Simulation summary

r2SCAN+rVV10 gives CsLi2BrCl2 (space group Cmcm) a cesium 5p occupation number per atom of 6.0, a DOS-weighted average of E − E_VBM over occupied Cs 5p states of -6.04 eV, a bromine 4p occupation number per atom of 5.7, a DOS-weighted average of E − E_VBM over occupied Br 4p states of -1.09 eV, a chlorine 3p occupation number per atom of 5.8 and a DOS-weighted average of E − E_VBM over occupied Cl 3p states of -0.91 eV. r2SCAN meta-GGA gives ZrPt4In (space group Cmcm) an indium 5p occupation number per atom of 2.0 and an occupied In 5p band center relative to the Fermi level of -3.61 eV. r2SCAN meta-GGA gives HfZr (space group P-6m2) a hafnium 5d occupation number per atom of 3.0, an occupied Hf 5d band center relative to the Fermi level of -1.67 eV, a zirconium 4d occupation number per atom of 3.1 and an occupied Zr 4d band center relative to the Fermi level of -1.64 eV. r2SCAN meta-GGA predicts that K2Cu2TiS4 (space group P4_2/mcm, no. 132) has a sulfur 3p occupation number per atom of 4.9 and a DOS-weighted average of E − E_VBM over occupied S 3p states of -3.04 eV. r2SCAN meta-GGA predicts that ZrV2Ga2 (space group I4/mmm, no. 139) has a gallium 4p occupation number per atom of 2.5 and an occupied Ga 4p band center relative to the Fermi level of -2.71 eV. r2SCAN meta-GGA gives La2WO6 (space group P2/c, no. 13) an oxygen 2p occupation number per atom of 4.8 and a DOS-weighted average of E − E_VBM over occupied O 2p states of -1.95 eV. r2SCAN meta-GGA gives CaYAu4 (space group Amm2) an yttrium 4d occupation number per atom of 2.2, an occupied Y 4d band center relative to the Fermi level of -3.08 eV, a gold 5d occupation number per atom of 9.7 and an occupied Au 5d band center relative to the Fermi level of -4.60 eV. r2SCAN meta-GGA predicts that MgRhAu2 (space group P4/mmm, no. 123) has a rhodium 4d occupation number per atom of 8.7, an occupied Rh 4d band center relative to the Fermi level of -1.57 eV, a gold 5d occupation number per atom of 9.7 and an occupied Au 5d band center relative to the Fermi level of -4.58 eV.